Computed values

Compound, Space group, System, Theory, Remark, Result
C12H24N2S2, P-1, at 4.5 GPa, PET-OMat-S+D3(BJ) (machine-learned potential), -, volume 7.1 Å³/atom
FeIr4Zn2Sn, P4/mmm, -, HSE, doubtful: it includes the strain energy of another functional's geometry, formation energy from the elements -0.35 eV per atom
Sn5Ge10Pb, P3m1, +1% biaxial strain in the (0001) plane, PET-OMat-S (machine-learned potential), -, "ΔE vs. the undeformed cell 1.768 meV atom⁻¹; average in-plane normal stress (+ tensile, − compressive) 0.957 GPa"
CaBi2O6, P-31m, -, r²SCAN, -, hole eff. mass (directional harmonic avg.) 3.596 m_e; Voigt–Reuss–Hill shear modulus 43.55 GPa; E_Hill 112.7 GPa; elastic stiffness coefficient c11 199.2 GPa; elastic stiffness coefficient c12 103.0 GPa; elastic stiffness coefficient c13 54.38 GPa
Cs3Rb3Bi2, P3m1, -, GGA-PBEsol, -, DOS within ~0.2 eV of EF 0.551 states/eV per atom
CoMn, P4/mmm, on the lattice of IrMn, HSE, doubtful, bulk modulus B 77 GPa
Sc2NiIn8, P4/mmm, -, SG4, -, lowest q = 0 optical phonon frequency ν_opt (minus sign if imaginary) 52.75 cm-1
CuAu6Al, P4/mmm, -, MACE-MPA-0 (machine-learned potential), -, elastic stiffness coefficient c44 25.85 GPa; maximum zone-centre vibrational frequency of the computational cell 164.3 cm-1; VRH Poisson's ratio 0.424; longitudinal acoustic velocity (polycrystalline average) 3.157 km s⁻¹; shear sound speed (polycrystalline) 1.147 km s⁻¹; ΘD (elastic) 150.9 K
Y4SiO8, C2/m, at 3 GPa, r²SCAN, -, volume 13.4 Å³/atom
ScBiO3, Cc, "+1.5% uniaxial strain along [001], other dimensions held", HSE, -, calculated Eg^dir 4.025 eV
Cd2Ge3O8, C2/m, -, GGA-PBEsol, doubtful, hole eff. mass (directional harmonic avg.) 1.848 m_e
Eu2PtCuAl4, Amm2, -, GGA-PBEsol, -, bulk modulus B 66 GPa
Nb5CN4, R-3m, at 15 GPa, r²SCAN, -, volume 10.4 Å³/atom
TaSn2PtS8, P2/m, +1% biaxial strain in the (001) plane, revTPSS, "doubtful: the average over energy may be far from the value at the Fermi level itself, and can even change the other way", DOS within ~0.4 eV of EF 0.233 states/eV per atom
GaAl4As2Sb3, I-4m2, -0.5% biaxial strain in the (001) plane, r2SCAN+D4, -, "hole eff. mass (directional harmonic avg.) 0.204 m_e; ΔE vs. the undeformed cell 0.412 meV atom⁻¹; average in-plane normal stress (+ tensile, − compressive) -0.500 GPa"
HfZr2S2Te4, Cm, "+2.4% biaxial strain in the (001) plane, other dimensions held", HSE06+D3(BJ), -, calculated E_gap 0.49 eV